Calculated properties

[r2SCAN] ErNi4P2 (P42/mnm): average volume per atom = 12.5 Å3/atom
[r2SCAN] Y17Zr6VO36 (P1): mass density = 5.20 g/cm³, formation energy ΔEcp relative to the most competing phases = 91 meV per atom, E_coh per atom = 7.17 eV/atom
[r²SCAN+rVV10] TiTeS (P-3m1): modulus of elasticity in shear = 24 GPa, tensile modulus = 58 GPa
[the study of a defect in DD-RSH-CAM (with r²SCAN+rVV10's lattice and size correction)] SnTe (Pnma), germanium interstitial: DD-RSH-CAM donor ionization energy = 0.01 eV, deepest defect level from the nearest band edge (DD-RSH-CAM) = 0.13 eV
[RPBE] MgNiIn4 (Cmcm), slab: large (remark: −1.47 eV on another face): CO adsorption energy (RPBE) = -0.88 eV
[r²SCAN+rVV10] In2ZrSe3 (P21/m): average volume per atom = 27.1 Å3/atom
[r²SCAN+rVV10] MgZn2Te3 (Cc): mass density = 4.99 g/cm³, formation energy ΔEcp relative to the most competing phases = 15 meV per atom, E_coh per atom = 2.80 eV/atom
[r2SCAN] PrFeCo4 (P-6m2): mass density = 8.15 g/cm³, formation energy ΔEcp relative to the most competing phases = 75 meV per atom, N(EF) = 0.67 per eV per atom
[HSE06] Sr7W4O19 (C2/m): calculated lowest direct bandgap = 4.24 eV
[HSE06] BaSrLaBiO6 (Pc): average volume per atom = 16.3 Å3/atom
[r2SCAN] Ba7Sr5Mo4N16 (P21), neutral missing nitrogen atom, under nitrogen-rich conditions: defect formation energy = 3.10 eV
[LDA] Sc6N5 (C2/m): magnetization M = 0.00 μ_B/atom
[r²SCAN+rVV10] BaYCuS3 (Cmcm): calculated band gap Eg = 1.37 eV
[PBEsol] Zr8CO3 (C2/m): magnetization M = 0.00 μ_B/atom
[r2SCAN] Nb2B (321) surface (I4/mcm): surface energy = 3.01 J/m^2
[r2SCAN] Zr4CN3 (01-18) surface (R-3m) (remark: on (01−18), O next to Zr, H to C): adsorption energy ΔE_ads of H2O dissociated into neighboring fragments, calculated with r2SCAN = -1.40 eV
[r2SCAN] PaZrCo (Fddd), (115) surface, no spin: surface energy = 1.76 J/m^2
[a thermal average over PBEsol's bands (fitted to HSE06's)] BeAl2SiN4 (I-42m), carriers: electrons: electron conductivity mass m*c from the HSE06 band structure = 0.369 m_e
[PBEsol] Nb3Be2B2 (Immm): modulus of elasticity in shear = 177 GPa, tensile modulus = 421 GPa
[r²SCAN+rVV10] ZnHfF6 (Fm-3m): heat of formation = -3.53 eV/atom
[r²SCAN+rVV10] Zr4CoBi2 (I4/mcm): magnetization M = 0.00 μ_B/atom
[PBEsol] ScPt2In2 (P-3m1): heat of formation = -0.80 eV/atom
[r2SCAN] La3In5O12 (Ia-3d): calculated band gap Eg = 2.72 eV
[r²SCAN+D4] Er2AsBr2 (P-3m1): mass density = 6.90 g/cm³, formation energy ΔEcp relative to the most competing phases = -63 meV per atom, N(EF) = 0.24 per eV per atom